{"compound": "Si(100)-(2×1), with one Cl on each dimer atom", "system": "recoil ejection of Si from the surface, kick along the outward normal to the Si atom, which has 4 Si-Si bonds to the surface and lies 3.15 Å below the highest atom, 1.18 nm² cell at 0 K, one trajectory after a recoil of 13.44 eV", "method": "r2SCAN molecular dynamics", "local moment μ_Si (within atomic spheres, t = 203.5 fs) [μ_B]": 0.57}
{"compound": "hexagonal La2O3", "space_group": "P-3m1", "system": "Al on La's site next to Zr on La's site, charge 0, spin 1/2, about Cs symmetry, nucleus: O with 1 Zr at 2.05 Å and 3 La at 2.40 to 2.46 Å, 2.05 Å from the atom with the most spin, mean of 2 alike", "method": "r2SCAN on HSE06 geometries", "remark": "this charge is never the stable one; in a test radical the isotropic part was over 25% off the all-electron value", "a_iso(¹⁷O) [MHz]": -5.16, "¹⁷O anisotropic HFCC A_aniso (A∥ = A_iso + 2A_aniso) [MHz]": -4.68}
{"compound": "4H-SiC", "space_group": "P63mc, #186", "system": "F_i-C_i, lowest-energy configuration for each charge state", "method": "DFT-HSE06", "remark": "the spin is unsure; not checked against measurements", "V_rel (q = -1, EF = VBM) [Å³]": 17.3, "defect relaxation volume in charge state -1 at EF = E_CBM [Å³]": 16.9, "dE_f/dε_∥ ((001) biaxial strain, tension positive, charge state -1, EF = E_VBM) [meV/%]": -462, "rate of change of the formation energy with uniaxial-stress tensile strain along [100], q = -1, Fermi energy at the valence band edge, lowest value over orientations [meV/%]": -284, "strain coefficient of the formation energy (tension positive) for uniaxial loading along [100] with free lateral relaxation, most positive over orientations, charge -1, Fermi level at EV [meV/%]": -133}
{"compound": "In-Ga-Zn oxide (amorphous, 1:4:1 metal atomic ratio)", "system": "O atom (bonded to 1 In and 2 Ga; to 1 In and 3 Ga without the defect; 3.19 Å from the defect) at an O vacancy (charge 0; the missing O was bonded to 1 In, 1 Ga and 1 Zn; nearest metals Ga at 1.5 Å, In at 1.6 Å, Zn at 2.2 Å, Ga at 3.3 Å and Ga at 3.6 Å)", "method": "LAK on r2SCAN geometries", "remark": "such values missed their lab check; a learned potential made the glass", "¹⁷O C_Q [MHz]": 3.40}
{"compound": "the reaction CH3CHO* → CH3CO* + H* on Al/Cu-terminated η2-CuAl(001) (axes b < c < a)", "method": "rev-vdW-DF2", "remark": "this method missed its lab check", "Ea from the adsorbed reactant [eV]": 0.67, "transition-state energy relative to the gas-phase reactant [eV]": -1.27}
{"compound": "Si dangling bond with two Si and one O back bonds near the Si(001)/HfSiO4 interface", "system": "0.6 Å into the Si from interface 2, the lower (001) face of Si against HfSiO4, total charge 0, reaction: Si• + H2S → Si-SH + H", "method": "DFT-HSE06", "remark": "one path at one site in one model; the bonds that change differ from those named; the released atom ends up bonded, not free; not checked against measurements", "ETS − E(DB⁰) − E(H2S, gas) [eV]": 1.41, "formation energy of the final state from the neutral dangling bond and gas-phase H2S [eV]": 0.53}
{"compound": "α-quartz SiO2(0001) with 9.7 geminal silanols per nm²", "system": "etch step (*O)SiF3 + HF(g) + NH3(g) → *OH + NH3(g) + SiF4(g) (HF breaking the last Si-O back bond, with NH3 as the proton's relay; once the site has reacted with 1 HF), 1.44 nm² cell", "method": "rev-vdW-DF2//r2SCAN+rVV10", "remark": "not checked against measurements", "overall reaction energy, separated reactants to separated products [eV]": -0.38, "reaction energy from the separated reactants to the adsorbed products, before desorption [eV]": -1.35, "E_des of both gaseous products [eV]": 0.97}
{"compound": "ZB AlN containing 12.5% boron and 12.5% gadolinium (cation basis)", "system": "fully relaxed Al36B6Gd6N48 supercell, one special quasi-random structure", "method": "DFT-r2SCAN", "remark": "not checked against measurements", "total energy relative to the wurtzite structure [meV per formula unit]": 45.5}
{"compound": "polar orthorhombic (Pca21) Hf0.5Zr0.5O2 with Se on 1.56% of the anion sites", "system": "stress-free, one quasi-random Hf16Zr16O63Se cell", "method": "r2SCAN+rVV10", "Born effective charge Z* of Hf (average) [e]": 5.27, "Born effective charge Z* of Zr (average) [e]": 5.32, "Born effective charge Z* of O (average) [e]": -2.66, "Born effective charge Z* of Se (average) [e]": -1.66}
{"compound": "In-Ga-Zn oxide (amorphous, 2:1:2 metal atomic ratio)", "system": "Zn atom (neighbours O at 1.98, 2.02 and 2.07 Å; H at 1.67 Å; nearest metal Zn at 2.66 Å; 1.67 Å from the defect) at interstitial H (charge -1; as H on metal; nearest metals Zn at 1.7 Å, Zn at 1.7 Å, In at 3.2 Å, In at 3.2 Å and Zn at 3.5 Å)", "method": "DFT-r2SCAN", "remark": "such values missed their lab check; a learned potential made the glass; usually not the lowest form at this charge", "⁶⁷Zn C_Q [MHz]": -12.6, "EFG tensor asymmetry": 0.70}
{"compound": "MgO(111) (hydroxylated, initial bridging OH: 13.1 nm⁻², OH replaced by F: 6.6 nm⁻²)", "system": "reaction OH(surface) + 1/2 F2(g) → F(surface) + 1/2 O2(g) + 1/2 H2(g), A = 0.92 nm² per surface cell", "method": "RPBE//r2SCAN+rVV10", "remark": "not checked against measurements", "mean energy change of the reaction on going from zero to this coverage [eV]": -1.27}
{"compound": "AlCl3 adsorbed on Al-terminated θ-CuAl2(001) precovered with 2.2 Me-amd per nm²", "system": "1.83 nm² cell, Me-amd: N,N'-dimethylacetamidinate", "method": "optB88-vdW//rev-vdW-DF2", "remark": "the same calculation in rev-vdW-DF2 missed its lab check on clean surfaces; the layer has a lower arrangement that the search missed", "surface binding energy of the adsorbate, Eb (negative if bound) [eV]": -2.47}
{"compound": "bare Ir(111)", "system": "ordered monolayer of the thiol C11H25NS (R-SH → RS* + ½ H2, R = 11-aminoundecyl)", "method": "rev-vdW-DF2", "remark": "not checked against measurements; a thicker slab probably binds a little more strongly; a small difference, which magnifies errors", "differential reaction energy per molecule from 3.93 to 4.49 molecules/nm² (negative = favorable) [eV]": -2.5, "differential reaction energy per molecule from 4.49 to 5.24 molecules/nm² (negative = favorable) [eV]": -1.4}
{"compound": "H2O2(ad) → OOH(ad) + H(ad) on Cp/Rh(111) (Cp precoverage 1.9 × 10¹⁴ cm⁻²)", "system": "lateral cell area: 1.57 nm²", "method": "harmonic transition-state theory on RPBE//rev-vdW-DF2", "remark": "may be too fast, as any rise to the separated fragments isn't counted; a reactant or product has no intact minimum; further bonds break past the saddle", "log10 kf(200 °C) in s⁻¹": 8.2, "log10 kf(300 °C) in s⁻¹": 9.0, "log10 kf(400 °C) in s⁻¹": 9.6}
{"compound": "bixbyite-phase In2O3(111) after hydroxylation, with 3.4 OH/nm² in bridging positions", "system": "N atom (in C12H33HfN4; bonded to H, 2 C and Hf; donating an H bond to O) of reacted Hf(NEtMe)4 (turned into C12H33HfN4 (with H from the slab, on O)), adsorption density 0.56 nm⁻²", "method": "r2SCAN on r2SCAN+rVV10 geometries", "remark": "other products may be lower", "N Bader charge (ground state) [e]": -1.24, "Q_Bader of N (final state, incl. core-hole charge) [e]": -1.23, "screening electrons gained by the adsorbate with the core hole (Bader count, which overstates charge transfer)": 0.14}
{"compound": "Co", "space_group": "Fm-3m, #225", "system": "adsorbed atomic F on the (111) surface, surface: vicinal (332) (unreconstructed), step: B (close-packed, triangular microfacet), terrace width: 11.3 Å, coverage: 1 F/7.3 Å of step, site: mid-terrace fcc hollow, coordination: 3 Co_terrace", "method": "r2SCAN+rVV10 on rescaled PBEsol geometries", "atomic magnetic moment of fluorine [μ_B]": 0.1}
{"compound": "unmodified HfO2(001) in the monoclinic phase", "system": "ordered monolayer of the phosphonic acid C11H26NO3P (R-PO(OH)2 → RPO3H* + H*, R = 11-aminoundecyl, H* on a surface anion), areal density 3.79 nm⁻², 1-molecule supercell", "method": "r2SCAN+rVV10 on rev-vdW-DF2 geometries", "remark": "this kind of calculation missed its lab check; such changes were mostly too negative; the surface may rebuild to a lower form", "Φ_coated − Φ_uncoated (step in E_vac at zero band bending) [eV]": -2.47}
{"compound": "oxygen vacancy (V_O) close to the interface between amorphous HfO2 and amorphous InGaZnO4", "system": "1.1 Å from interface 1 on the amorphous HfO2 side", "method": "HISS", "remark": "one site in one model; one charge is only metastable; the defect moves or rebonds away from this site; a lower state of another sort isn't counted; a lower structure may be missing; the same calculation in HSE06 missed its lab check", "(+2/+1) charge transition level above the VBM of amorphous InGaZnO4 [eV]": 7.17, "(+2/0) charge transition level above the VBM of amorphous InGaZnO4 [eV]": 5.96}
{"compound": "Na atom occupying an Ni site in amorphous Ni60Nb40", "system": "averaged over sites", "method": "DFT-r2SCAN", "remark": "a learned potential made the glass", "Bader partial charge of sodium [e]": 0.70, "V_Bader(Na) [Å³]": 6.8, "local moment on the Na atom [μ_B]": 0, "distance between Na and the closest atom [Å]": 2.49}
{"compound": "4-layer GaSe with AbbA CaaC AccA CaaC stacking", "system": "site order: bottom to top, uppercase = anion", "method": "optB86b-vdW", "remark": "not checked against measurements; sensitive to the choice of valence shells", "interlayer binding energy Eb per interface [meV/Å²]": 18.63}
{"compound": "alpha-quartz GeO2", "space_group": "P3121, #152", "system": "V_O-Al_Ge, charge 0, spin 1/2, about C1 symmetry, nucleus: Al with 4 O at 1.69 to 1.97 Å, part of the defect, 4.35 Å from the atom with the most spin", "method": "PBEsol on HSE06 geometries", "quadrupole coupling constant CQ(²⁷Al) [MHz]": 16.6, "net spin within the atom's Voronoi cell [electrons]": 0.002}
{"compound": "the aqueous cleavage of the Si-N bond of Si(OSiH3)(NH2)2-NHSiH3 (a cluster model of silicon oxynitride) by HF2⁻ with NH4⁺", "system": "3 further explicit waters, etchant at 1 mol/L, its parts already together, an alternative to the lowest path found, associative path", "method": "LC-ωPBE-D3(BJ)/SMD//B3LYP-D4", "remark": "this method missed its lab check; ωB97M-V's Si-N barriers are far below those from measured etch rates", "ΔG‡(25 °C, largest rise from reactants or any earlier minimum) [kJ/mol]": 76.5}
{"compound": "CoCp2 adsorbed on bare GaN(10-10)", "system": "coverage 1.01 per nm², intact", "method": "r2SCAN+rVV10", "remark": "partly dissociated, with a bond stretched by over 18%", "largest-magnitude change in C-H bond length on adsorption (signed) [Å]": 0.020}
{"compound": "an O vacancy with added F near the interface of amorphous La2O3 on amorphous SiO2", "system": "0.3 Å into the amorphous SiO2 from interface 1", "method": "DFT-HSE06", "remark": "one site in one model; a metastable level; includes a wider rearrangement of the stack; its depth differs with its charge; this method missed its lab check", "(0/-1) charge transition level above the VBM of amorphous La2O3 [eV]": 2.87}
{"compound": "W monomer at a close-packed step on V(110)", "method": "transition-state theory on PBEsol", "remark": "the same calculation in r2SCAN+rVV10 missed its lab check on barriers; the adatom is metastable, as it's lower once it enters or rearranges the surface", "edge-diffusion jump rate per path along the base of the step at 25 °C [s⁻¹]": 5.5e+06, "edge-diffusion jump rate per path along the base of the step at 100 °C [s⁻¹]": 7e+07, "edge-diffusion jump rate per path along the base of the step at 250 °C [s⁻¹]": 1.3e+09, "edge-diffusion jump rate per path along the base of the step at 400 °C [s⁻¹]": 6.3e+09}
{"compound": "bare RuAl(110)", "system": "ordered monolayer of the alkyne C10H18 (R-C≡CH → RCC* + ½ H2, R = octyl), 3.99 molecules per nm², 1 per cell", "method": "r2SCAN+rVV10 on rev-vdW-DF2 geometries", "remark": "this kind of calculation missed its lab check; r2SCAN+rVV10's magnetism here may be an artefact; such changes were mostly too negative", "work function shift ΔΦ on coating [eV]": -0.78}
{"compound": "β-Si3N4(0001) with 6.0 F and 6.0 NH per nm²", "system": "etch step H(g) → H (on the site's own Si), with the surface's N-Si parted (the first reaction of H• near the Si-N back bond (to *NH) of (*N)2(*NH)SiF), 1.50 nm² cell", "method": "transition-state theory on HSE06-D3(BJ)//r2SCAN+rVV10 with a ωB97M-V cluster correction", "remark": "r2SCAN+rVV10 missed its lab check on barriers; a lower path may exist; another bond may react more easily; semilocal DFT tends to lower or remove radicals' barriers; the saddle may be that of another motion", "log10 of the elementary-step rate per free surface site in s⁻¹ from the gas at p = 1 Torr and T = 25 °C": -27.9, "log10 of the elementary-step rate per free surface site in s⁻¹ from the gas at p = 1 Torr and T = 250 °C": -14.0, "log10 of the elementary-step rate per free surface site in s⁻¹ from the gas at p = 1 Torr and T = 600 °C": -6.7}
{"compound": "fcc Cu Σ13 (320)[001] symmetric tilt grain boundary containing Bi", "system": "Cu substitutional site, 1.3 Å off the boundary plane, 1 solute/0.69 nm²", "method": "DFT-r2SCAN", "remark": "this method missed its lab check", "E_seg relative to a substitutional site in bulk Cu (negative if bound) [eV]": -0.61}
{"compound": "reaction ScCp2Cl* → Sc(cyclo[CCHCHCHCH])CpCl* + H* on Al/Sc-terminated Al3Sc(111) precovered with 15.3 Al per nm²", "system": "lateral cell area: 2.03 nm²", "method": "r2SCAN+rVV10//rev-vdW-DF2", "remark": "the same calculation in rev-vdW-DF2 missed its lab check on clean surfaces' barriers; the surface itself rearranges; the layer rearranges into a higher form than its reference, and a lower one may exist", "Ea from the adsorbed reactant [eV]": 1.37}
{"compound": "theta-Al2O3", "system": "Mg_Al center, charge 0, spin 1/2, on the Al site with 6 O at a mean 1.93 Å, about C1 symmetry, nucleus: O with 2 Al at 1.72 to 1.73 Å and 1 Mg at 1.96 Å, 2.85 Å from the atom with the most spin", "method": "DFT-HSE06", "remark": "HSE06, which gave the structure, may spread the hole too far", "oxygen-17 hyperfine interaction tensor eigenvalue closest to zero [MHz]": 0.62, "principal component of A(¹⁷O) with the second-largest magnitude [MHz]": 0.73, "¹⁷O principal hyperfine coupling constant (largest in magnitude) [MHz]": -17.5, "core contribution to the ¹⁷O Fermi contact term [MHz]": 4.80}
{"compound": "In-Ga-Zn oxide (amorphous, 3:1:1 metal atomic ratio)", "system": "O atom (neighbours Ga at 1.85 Å (which has 4 O), Ga at 1.88 Å (5 O), Ga at 1.99 Å (5 O)), defect-free quenched configuration #7, spectral broadening 1 eV, measured ZnO peak used as the energy calibration standard", "method": "r2SCAN with a full core hole", "remark": "not checked against measurements; a learned potential made the glass", "peak absorption cross section at the oxygen K edge (1st peak out of 2) [Mb]": 1.29, "O K-edge XAS intensity at the top of peak 2 of 2 (as a cross section) [Mb]": 0.63}
{"compound": "nitrogen on the oxygen site near the interface of a-HfO2 on a-In3GaZn2O8", "system": "2.6 Å deep in the a-In3GaZn2O8 layer measured from interface 1, bonded to 3 In and 1 Zn", "method": "TASK", "remark": "one site in one model; a metastable level in HSE06; the glass itself may hold the carrier; includes a wider rearrangement of the stack; the same calculation in HSE06 missed its lab check", "(+2/+1) charge transition level above the VBM of amorphous In3GaZn2O8 [eV]": 0.84, "(+1/0) charge transition level above the VBM of amorphous In3GaZn2O8 [eV]": 0.26}